Computed values

Crystal  Space group  System  Theory  Remark  Energy of the overall reaction per atom removed [eV]
β-ZrF₄ (100) surface  -  reaction Zr* + 4 F* + TMEDA(g) → Zr vacancy + ZrF4(TMEDA)(g) (TMEDA = tetramethylethylenediamine) at a top Zr atom (originally bonded to 6 F), cell area 1.54 nm²  r2SCAN+rVV10  not checked against measurements  1.41
bulk AlF3  R-3c  etch reaction AlF3(s) + 3 HI(g) → AlI3(g) + 3 HF(g)  rev-vdW-DF2//r2SCAN+rVV10  only r2SCAN+rVV10 has a lab check's verdict  3.84
(110) ZnF₂ surface  -  reaction Zn* + 2 F* + Sn(acac)2(g) → Zn vacancy + ZnF(acac)(g) + SnF(acac)(g) at a top Zn atom (originally bonded to 5 F), cell area 1.65 nm²  RPBE//r2SCAN+rVV10  r2SCAN+rVV10 missed its lab check on which materials etch  0.99
amorphous Al2O3 with 7.2 F per nm²  -  reaction Al* + 3 F* + 3 SiBr4(g) → Al vacancy + AlBr3(g) + 3 SiFBr3(g) at a top Al atom (originally bonded to 2 O and 2 F), 1.11 nm² cell  RPBE//r2SCAN+rVV10  r2SCAN+rVV10 missed its lab check on which materials etch; one patch of a glass that a learned potential made; the surface is metastable, as it has a lower form  0.97
GaF₃(011̄2) with one added GaF₃ unit  -  reaction Ga* + 3 F* + 2 Hhfac(g) → GaF(hfac)2(g) + 2 HF(g) at the added Ga atom (originally bonded to 6 F), cell area 2.01 nm²  rev-vdW-DF2//r2SCAN+rVV10  r2SCAN+rVV10 missed its lab check on which materials etch  1.37
sixfold-coordinated site on ScF₃(100)  -  reaction Sc* + 3 F* + 2 Hacac(g) → Sc vacancy + ScF(acac)2(g) + 2 HF(g) at a top Sc atom (originally bonded to 6 F), cell area 1.62 nm²  HSE06-D3(BJ)//r2SCAN+rVV10  r2SCAN+rVV10 missed its lab check on which materials etch; includes a rearrangement of the surface; the vacancy's form may be peculiar to r2SCAN+rVV10  3.84
fluorinated rutile SnO2(110), with 9.3 F per nm²  -  reaction Sn* + 4 F* + 4 Hhfac(g) → Sn vacancy + Sn(hfac)4(g) + 4 HF(g) at a top Sn atom (originally bonded to 5 O and 1 F), 1.29 nm² cell  rev-vdW-DF2//r2SCAN+rVV10  r2SCAN+rVV10 missed its lab check on which materials etch; sensitive to the slab's thickness; the last uptake includes an O atom's return to its site  4.65
ZnO bulk  P63mc  etch reaction ZnO(s) + 2 CH3OH(g) → Zn(OCH3)2(g) + H2O(g)  r2SCAN+rVV10  -  2.22
HfF₄ (amorphous)  -  reaction Hf* + 4 F* + SiH4(g) → Hf vacancy + HfHF3(g) + SiH3F(g) at a top Hf atom (originally bonded to 6 F), cell area 1.39 nm²  r2SCAN+rVV10  this method missed its lab check on which materials etch; one site of one small amorphous model  4.00
MgO bulk  Fm-3m  etch reaction MgO(s) + 2 Hacnac(g) → Mg(acnac)2(g) + H2O(g) (acnac = 4-iminopent-2-en-2-olate)  HSE06-D3(BJ)//r2SCAN+rVV10  only r2SCAN+rVV10 has a lab check's verdict  1.16
fluorinated monoclinic ZrO2(-111), with 18.0 F per nm²  -  reaction Zr* + 4 F* + 4 SiH4(g) → Zr vacancy + ZrH4(g) + 4 SiH3F(g) at a top Zr atom (originally bonded to already come out onto the surface, 6.4 Å from its site, and has 6 F), in a rebuilt form of the surface, 1.33 nm² cell  RPBE//r2SCAN+rVV10  r2SCAN+rVV10 missed its lab check on which materials etch; the surface has many rebuilt forms, and lower ones may exist; the surface is metastable, as it has a lower form  6.13
CoCl₂ bulk  R-3m  etch reaction CoCl2(s) + TMEDA(g) → CoCl2(TMEDA)(g) (TMEDA = tetramethylethylenediamine)  rev-vdW-DF2//r2SCAN+rVV10  only r2SCAN+rVV10 has a lab check's verdict  -0.20
HfF₄ bulk  C2/c  etch reaction HfF4(s) + 4 Hhfac(g) → Hf(hfac)4(g) + 4 HF(g)  ωB97M-V//r2SCAN+rVV10  only r2SCAN+rVV10 has a lab check's verdict  1.80
CuI(110)  -  reaction Cu* + I* + pyridine(g) → Cu vacancy + CuI(py)(g) (py = pyridine) at a top Cu atom (originally bonded to 3 I), 1.52 nm² cell  ωB97M-V//r2SCAN+rVV10  not checked against measurements; includes a rearrangement of the surface; the vacancy's form may be peculiar to r2SCAN+rVV10  2.15
CuCl₂ bulk  C2/m  etch reaction CuCl2(s) + 2 THF(g) → CuCl2(THF)2(g)  RPBE//r2SCAN+rVV10  only r2SCAN+rVV10 has a lab check's verdict  0.18
InF₃ bulk  R-3c  etch reaction InF3(s) + C2H6(g) → InF2(C2H5)(g) + HF(g)  r2SCAN+rVV10  -  4.12